r2SCAN, for its lowest face predicts that In3ZnZr2 in Cmmm has an E_surf of 1.19 J m-2 and a work function Φ of 4.00 eV.
r2SCAN, for its lowest face gives Sc2Ba3O5Se in P4/mmm an E_surf of 0.60 J m-2 and an E_vac − E_VBM for this surface of 5.57 eV.
r2SCAN, for its lowest face predicts that Pd3NdS4 in Pm-3n has an E_surf of 0.81 J m-2 and a work function Φ of 5.00 eV.
r2SCAN, for its lowest face gives cubic Ag3PO4 an E_surf of 0.46 J m-2 and an E_vac − E_VBM for this surface of 5.30 eV.